Calculated properties

* gaseous SeOF3⁻, singlet, anion of: trifluorooxoselenium: ωB97X-D3(BJ) ∠(F–Se–O)_max 104 °
* amorphous InGaZnO4 of low density (4.75 g/cm³), O atom (bonded to 3 In at 2.05 to 2.12 Å), defect-free, quenched sample 8: DFT-r2SCAN (remark: such values missed their lab check; a learned potential made the glass) ¹⁷O quadrupole coupling constant (C_Q) 4.48 MHz, EFG asymmetry parameter η 0.62
* zinc- and silicon-codoped wurtzite GaN, with 16.7% and 16.7% of cation sites occupied, respectively, relaxed lattice parameters and positions (zero stress), one Ga32Zn8Si8N48 SQS, no configurational averaging: DFT-HSE06 (remark: not checked against measurements) thickness-mode electromechanical coupling coefficient kt² 1.3 %
* gas-phase reaction SnF2Cl2 → SnFCl2 + F: CCSD(T)//PBE0-D3(BJ) reaction enthalpy for bond cleavage at 298 K 453.5 kJ mol⁻¹
* amorphous Al2O3 film surface with an areal OH density of 7.2/nm², reaction C6H5S* + H* → PhSH at a full inhibitor layer of benzenethiol (bound by PhSH + OH* → C6H5S* + H2O; 2.7 per nm²), lateral cell area: 1.11 nm²: transition-state theory on rev-vdW-DF2//r2SCAN+rVV10 (remark: r2SCAN+rVV10 missed its lab check on layers' densities and losses; one patch of a glass that a learned potential made; other bonds change too; the loss may only thin the layer; the reference surface relaxed to a lower form; the slab has a lower form) log10(net TOF / s⁻¹) at 150 °C, without competing reactions 10.1, log10(net TOF / s⁻¹) at 250 °C, without competing reactions 11.4, log10(net TOF / s⁻¹) at 350 °C, without competing reactions 11.9, log10(net TOF / s⁻¹) at 450 °C, without competing reactions 12.1
* Li2CdPb [Fm-3m, no. 225], r2SCAN-relaxed structure: DFT-r2SCAN specific Sharvin conductance, (001) plane 0.599 ×10¹⁵ S/m², specific Sharvin conductance, (110) plane 0.658 ×10¹⁵ S/m², specific Sharvin conductance, (111) plane 0.667 ×10¹⁵ S/m²
* Ir(111) surface with a 1/4 ML (2×2) oxygen overlayer in fcc hollow sites, Ta atom (bonded to 5 N) of intact adsorbed Ta(NMe2)5, surface coverage 0.98 nm⁻²: r2SCAN on r2SCAN+rVV10 geometries (remark: at best metastable, as a reacted form is lower) ground-state Bader charge of Ta 2.56 e, QTAIM charge of Ta in the presence of the core hole, including the hole's charge 2.22 e, Bader electrons gained by the adsorbate upon core-hole creation (overestimates the charge transfer) 0.72
* gaseous Ru(chd)(CO)3⁺, doublet, cation of: tricarbonyl(1,3-cyclohexadiene)ruthenium: ωB97X-D3(BJ) highest spin population of a single coordinated CO from Hirshfeld analysis 0.07
* β-Si3N4(0001) functionalized with 6.0 NH2 and 6.0 NH per square nanometer, reaction N-SiH2I* + NH2 → N-SiHI* + NH3 (hydrogen abstraction by a radical; following N-H* + SiH2I2 → N-SiH2I* + HI; the grafted Si is bonded to one NH of the surface), periodic cell with a 1.50 nm² cross section: r2SCAN+rVV10 zero-point correction to the barrier height measured from the adsorbed reactants 0.00 eV, zero-point energy of the transition state relative to that of the isolated reactants 0.04 eV, zero-point energy correction to the reaction energy (separated reactants to separated products) 0.16 eV
* RuAl [Pm-3m], free-standing 0.78 nm thick (111) film, 9 atomic layers, both faces Al-terminated, with 6.5 H atoms/nm² adsorbed in an ordered layer on the top face, 300 K, current along [1-21]: DFT-r2SCAN (remark: not checked against measurements) G_ball/W 5.79 G₀/nm, area-normalized ballistic conductance 0.579 ×10¹⁵ S/m², bulk-normalized ballistic conductance per area 0.423, bulk-normalized conductivity (CRTA, same τ as bulk) 0.265, ballistic conductance ratio G/G_clean (same crystallographic direction) 1.16
* gaseous Ti(NHMe)4⁺, doublet, cation of: tetrakis(methylamido)titanium: ωB97X-D3(BJ) zero-point energy 5.865 eV
* monoclinic (P21/c) HfO2 with Lu on 12.5% of the cation sites and Nb on 12.5% of the cation sites, stress-free, one quasi-random Hf24Lu4Nb4O64 cell: DFT (LDA) (remark: not checked against measurements) energy relative to the polar orthorhombic Pca2_1 phase -37.4 meV per formula unit
* a-In-Zn-O (cation ratio In:Zn = 5:1), In atom (bonded to 5 O; 3.58 Å from the defect) at an O vacancy holding one H (charge +1; as H on metal; the missing O was bonded to 1 In and 2 Zn; nearest metals In at 1.8 Å, Zn at 2.1 Å, Zn at 2.7 Å, In at 3.6 Å and In at 3.6 Å): HSE06 on r2SCAN geometries (remark: such values missed their lab check, which had only other elements; a learned potential made the glass) quadrupole coupling constant C_Q of ¹¹⁵In -70 MHz
* IrAl [Pm-3m, no. 221], random distribution of interstitial nitrogen, 2.8 per 100 host sites, initial site from a DFT search: DFT-PBEsol (remark: the interstitials may not be on their most stable site; many interstitials left their starting site) DOS at EF 0.19 states/(eV atom)
* step H2O* + I* → HI* + OH* on the Si-terminated (112) facet of the tetragonal phase of MoSi2: r2SCAN+rVV10//rev-vdW-DF2 (remark: not checked against measurements) reaction energy E_rxn, non-interacting separate adsorbates 0.44 eV
* surface reaction cyclo[CCHCHCHCH](ads) → cyclo[CCCHCHCH](ads) + H(ads) on CoSi(100) with mixed Co/Si termination: optB88-vdW//rev-vdW-DF2 (remark: the same calculation in rev-vdW-DF2 missed its lab check) barrier height from the adsorbed reactant to the transition state 0.89 eV
* clean Mo(110) compared with amorphous SiO2 with an OH density of 4.1 nm⁻², initial uptake of Mo(CO)6 after the inhibitor 2,2,6,6-tetramethyl-3,5-heptanedione (enol) (100 Pa; a layer with a one-molecule gap in each cell wherever it stays), precursor gas at 10 Pa: transition-state theory on optB88-vdW//r2SCAN+rVV10 (no better than guessing on published processes) (remark: r2SCAN+rVV10 missed its lab check on sticking probabilities; first steps on ideal surfaces, not a film's selectivity; one patch of a glass that a learned potential made; the slab has a lower form; this approach missed its lab check on selectivity; uptake on Mo(110) may be too high; uptake on SiO2 is rough) log10 of the ratio of the uptake rate on Mo(110) to that on SiO2 at 150 °C 7.1, log10 of the ratio of the uptake rate on Mo(110) to that on SiO2 at 250 °C 9.0, log10 of the ratio of the uptake rate on Mo(110) to that on SiO2 at 350 °C 8.3
* gaseous Ti(CH2SiMe3)Cl3, name: trichloro(trimethylsilylmethyl)titanium: ωB97M-V without VV10//ωB97X-D3(BJ) permanent electric dipole moment 2.52 D
* Cu(111) (clean surface), reaction [C8H17S]* + HfCl4 → Cl* + [C8H17S]HfCl3 at a full inhibitor layer of 1-octanethiol (bound by OctSH → C8H17S* + ½ H2; 6.1 per nm²), lateral cell area: 1.48 nm²: rev-vdW-DF2//r2SCAN+rVV10 (remark: not checked against measurements; from a constrained structure, not a true saddle) ETS relative to the separated reactants 3.63 eV, barrier height measured from the adsorbed state 3.92 eV
* Ru(0001) (clean surface), inhibitor layer of bis(dimethylamino)dimethylsilane (bound by SiMe2(NMe2)2 → SiC6H17N2* + ½ H2), lateral cell area: 1.57 nm²: RPBE//r2SCAN+rVV10 (remark: r2SCAN+rVV10 missed its lab check on layers' densities and losses) ΔE per molecule added, θ = 0 → 0.6 nm⁻² 0.79 eV, ΔE per molecule added, θ = 0.6 → 1.3 nm⁻² 1.80 eV, ΔE per molecule added, θ = 1.3 → 1.9 nm⁻² 1.59 eV, ΔE per molecule added, θ = 1.9 → 2.5 nm⁻² 3.45 eV
* Si-terminated C49-TiSi2(021) slab (cell edges a < c < b) with adsorbed SiF4: detailed balance with unit sticking on r2SCAN+rVV10//rev-vdW-DF2 (remark: the same calculation in rev-vdW-DF2 missed its lab check on binding energies) common logarithm of the desorption rate coefficient k_des in s⁻¹ at 200 °C 12.9, common logarithm of the desorption rate coefficient k_des in s⁻¹ at 300 °C 13.1, common logarithm of the desorption rate coefficient k_des in s⁻¹ at 400 °C 13.3
* 6-atom Al nucleus on a Rh(111) substrate, no reaction with the surface: RPBE (remark: the same calculation in r2SCAN+rVV10 missed its lab check; a larger cell may hold a lower, longer shape) energy of the heaped or upright form less the flat-lying form 2.17 eV
* gas-phase reaction AsH2Br → AsH + HBr: CCSD(T)//PBE0-D3(BJ) (remark: not checked against measurements) reaction enthalpy ΔHr at T = 298 K 175.2 kJ mol⁻¹
* Ga-As bond breaking by H3PO4(aq) in GaAs modeled as a Ga(OH)2(H2O)-AsH2 cluster, 6 added explicit waters, c(etchant) = 1 mol/L, via initial addition of the new group to the metal: LC-ωPBE-D3(BJ)/SMD//B3LYP-D4 (remark: this method missed its lab check; a structure keeps a stray imaginary mode; includes the metal's uptake of water; the metal may hold too few waters) product-complex free energy at 25 °C, referenced to the free reactants -35.4 kJ mol⁻¹
* H2* → 2 H* on SiCl-precovered Mo(321) (5.4 SiCl/nm²), simulation cell of 1.11 nm² in the surface plane: r2SCAN+rVV10//rev-vdW-DF2 (remark: the same calculation in rev-vdW-DF2 missed its lab check on clean surfaces' barriers; an adsorbed state may be short-lived; it may split as it lands; the layer is metastable) barrier height from the adsorbed reactant to the transition state 0.13 eV
* cubic GaSb, W_i defect: r2SCAN+rVV10 with HSE06 band edges (remark: a lower state may be missing; a charge may not be stable; a further charge may be stable) highest stable charge state 2 e
* amorphous mixed oxide of indium, gallium and zinc in the atomic proportions 1:1:4, In atom (neighbours O at 2.00, 2.09, 2.10 and 2.11 Å; nearest metal Zn at 3.15 Å; 2.5 Å from the defect) at an O vacancy (charge +1; the missing O was bonded to 1 In, 1 Ga and 2 Zn; nearest metals Ga at 1.8 Å, Zn at 2.2 Å, In at 2.5 Å, Zn at 2.6 Å and Zn at 3.2 Å): HSE06 on r2SCAN geometries (remark: a learned potential made the glass; this form is never the stable one in HSE06) site-projected s spin magnetisation (PAW sphere) 0.002 electrons, atomic p spin population (PAW sphere) 0.001 electrons, nd↑ − nd↓ in the atom's PAW sphere 0.002 electrons
* wurtzite GaN with 16.7% Lu on the cation sublattice, (0001) film, biaxial strain ε = +2%, one quasi-random cation arrangement in a Ga40Lu8N48 cell: DFT (LDA) (remark: not checked against measurements) static dielectric tensor component ε11 = ε22 at constant strain (3 ∥ c) 10.82, ε∥(0) for E ∥ c at fixed strain 12.75
* interstitial H in amorphous In-Ga-Zn oxide (In:Ga:Zn = 4:1:1), 174-atom sample no. 5, Fermi level at the conduction band minimum, against ½H2: HISS (remark: a learned potential made the glass; not checked against measurements; includes a lasting rearrangement of the glass) lowest formation energy over all sites for a hydroxyl next to two trapped electrons at charge -1 0.36 eV
* Pca2₁ ZrO2 with 6.25% Sr on cation sites, compensated by vacancies on 3.12% of O sites, fully relaxed, one Zr30Sr2O62 SQS, lowest unconstrained polarization switching pathway found for 32 f.u.: r2SCAN+rVV10 (remark: not checked against measurements) switching barrier Eb 21.9 meV per formula unit
* thermal ALD of NiAl on Al/Ni-terminated NiAl(110) from Ni(EtCp)2, then Al(N(CH3)2)3, then H2, doses: 10 Pa for 2 s then 100 Pa for 10 s then 100 Pa for 10 s, with 5 s purges: a mean-field microkinetic model on r2SCAN+rVV10//rev-vdW-DF2 (worse than guessing on published processes) (remark: this model missed its lab check; growth from the precursor alone may be false; the model has no sink for the precursor's carbon, so any that stays limits growth; the cycles deposit an excess of the co-reactant's metal, with solid Al4C3 favoured) net growth per cycle of aluminum at a deposition temperature of 400 °C 16 atoms/nm², net growth per cycle of nickel at a deposition temperature of 400 °C 0.00 atoms/nm²
* gaseous tris(N,N'-diisopropylformamidinato)yttrium (Y(iPr-fmd)3), N atom (bonded to 2 C and Y; one of 6 alike), free molecule: r2SCAN ΔSCF on r2SCAN+rVV10 geometries (remark: its lab check passed, but lacked some of these elements) EB(N 1s) (E_vac = 0, calibrated to one experimental line) 402.74 eV, N 1s BE shift from N with 3 bonded H neighbors in NH3 vapor -2.78 eV, initial-state contribution to the N 1s core-level shift relative to N bonded to 3 H in gas-phase NH3 -0.36 eV, N 1s BE shift due to final-state effects, referenced to N with 3 bonded H neighbors in NH3 vapor -2.42 eV